According to PET-OMAD-S (machine-learned potential), YAl3O6 in No. 146 (+2.4% uniaxial strain along [0001], other dimensions held) has an E_strain of 5.372 meV per atom and a uniaxial stress σ (positive in tension) of 7.323 GPa. According to DFT-PBE, GaBP2 in No. 156 has a polycrystalline shear modulus in the Voigt-Reuss-Hill approximation of 78.59 GPa, a Young's modulus E in the Hill approximation of 188.0 GPa, an elastic stiffness c11 of 204.0 GPa, an elastic stiffness c12 of 46.85 GPa and an elastic stiffness c13 of 35.79 GPa. At the GFN1-xTB (tight binding) level, ordered Ge0.2Si0.8C in No. 160 (remark: without LO-TO splitting) shows a highest Γ-point phonon frequency of 770 cm^-1. According to DFT-PBE, NaZnHBr2 in No. 47 (at 5 GPa) has a polycrystalline shear modulus in the Voigt-Reuss-Hill approximation of 17.40 GPa and a Young's modulus E in the Hill approximation of 47.23 GPa. According to DFT-PBEsol, Nb3Mo3Al2 in No. 155 has a lattice parameter a of 7.122 Å, a c of 8.688 Å, a calculated density of 8.101 g/cm³, a ⟨d_NN⟩ of 2.584 Å, a shortest Mo–neighbor distance in the first coordination shell of 2.515 Å and a longest Mo bond length in the first coordination shell of 3.088 Å. According to PBE0@PBE, ordered KNaSi0.25Ge0.75As2 in No. 5 (-2.4% biaxial strain in the (001) plane) has a computed band gap of 2.1 eV. At the PET-OMat-S (machine-learned potential) level, ordered Zr0.25Ti0.75N in No. 166 (+3% biaxial strain in the (0001) plane, other dimensions held) shows an E_strain of 31.77 meV per atom and a mean in-plane stress (negative in compression) of 15.65 GPa. According to GFN1-xTB (tight binding), silicon carbide in No. 166 has a density of electronic states g(E) within roughly 0.2 eV on either side of the Fermi level of 0.139 states/eV per atom.